isolated TiO2(001) slab of 6 cation layers cleaved from bulk anatase (I41/amd), 2×2 cell, with 1 × (3 O replaced by 2 N) on each face per 57 Å² cell by r2SCAN on r2SCAN+rVV10 geometries (remark: not checked against measurements) => surface energy (mean of both faces, relative to the crystal and free NH3 and H2O at 0 K) 2.5 J/m2, energy change from the bare film (per 3 O replaced by 2 N, taking up NH3 and giving off H2O, negative if favorable) 4.530 eV, magnitude of the difference between its faces' vacuum levels 0.00 eV
Cu3Au-type HfRh3 by LAK (remark: not checked against measurements) => product ρλ of resistivity and mean free path (constant mean free path) 7.52 ×10⁻¹⁶ Ω m²
amorphous InGaZnO4 (cooled at 3 K/ps), O atom (bonded to 3 Ga at 1.83 to 2.29 Å), defect-free, quenched sample 1 by r2SCAN with semicore states (remark: such values missed their lab check; a learned potential made the glass; the sign means little, as η is near 1) => quadrupole coupling C_Q of ¹⁷O 4.56 MHz
pristine p(2×2)-reconstructed Si(100) with buckled dimers, C atom (bonded to 3 H and C; one of 2 alike) of intact adsorbed AlMe2(OiPr), surface coverage 0.85 nm⁻² by HSE06 ΔSCF on r2SCAN+rVV10 geometries (remark: its lab check passed, but had no case like this; at best metastable, as a reacted form is lower) => core-level C 1s binding energy (from the vacuum level of the adsorbate-free surface, calibrated to one measured line) 289.75 eV